DFT results

Q: What does r2SCAN give for an interstitial copper atom (Cu_i) in alpha-alumina (in the lowest-energy configuration along its migration path) (remark: not checked against measurements)?
A: The relaxation volume (charge +2, Fermi level at the valence band top) is 12.2 Å³ and the relaxation volume (charge +2, Fermi level at the conduction band bottom) is 28.1 Å³.

Task: estimate the HSE06 result for a fluorine-for-carbon substitution next to a phosphorus-for-carbon substitution (F_C–P_C) in 4H-silicon carbide (P63mc, #186) (most stable geometry for each charge state) (remark: not checked against measurements).
Answer: relaxation volume (charge +2, Fermi level at the valence band top) 14.9 Å³, relaxation volume (charge +2, Fermi level at the conduction band bottom) 15.6 Å³, slope of the formation energy with tensile biaxial strain in the (001) plane (charge +2, Fermi level at the valence band top) -401 meV/%, slope of the formation energy with tensile strain under uniaxial stress along [100] (charge +2, Fermi level at the valence band top, minimum over orientations) -250 meV/% and slope of the formation energy with tensile strain under uniaxial stress along [100] (charge +2, Fermi level at the valence band top, maximum over orientations) -1 meV/%

Task: estimate the DD-r²SCAN result for Al on Si's site next to a vacancy of N in β-Si3N4 (P63/m) (in its lowest form at each charge) (remark: not checked against measurements).
Answer: relaxation volume (charge 0) -0.2 Å³, slope of the formation energy with tensile biaxial strain in the (001) plane (charge 0) 57 meV/%, slope of the formation energy with tensile strain under uniaxial stress along [100] (charge 0, minimum over orientations) -12 meV/% and slope of the formation energy with tensile strain under uniaxial stress along [100] (charge 0, maximum over orientations) 37 meV/%

Task: estimate the r2SCAN result for an interstitial iron atom (Fe_i) in monoclinic hafnium oxide (in the lowest-energy configuration along its migration path) (remark: not checked against measurements).
Answer: relaxation volume (charge 0) 7.6 Å³